formula & case & method & remark & ¹⁷O NMR quadrupolar coupling parameter C_Q [MHz] \\
\hline
amorphous InGaZnO4 of low density (4.75 g/cm³) & O atom (bonded to 1 In and 3 Zn; 3.34 Å from the defect) at interstitial H (charge -1; as a hydroxyl; nearest metals In at 2.6 Å, Zn at 2.7 Å, In at 2.7 Å, Ga at 3.0 Å and Ga at 3.1 Å) & LAK on r2SCAN geometries & such values missed their lab check; a learned potential made the glass; metals trap two of the electrons, and in HSE06 such forms are almost never as stable as charge +1 & 3.38 \\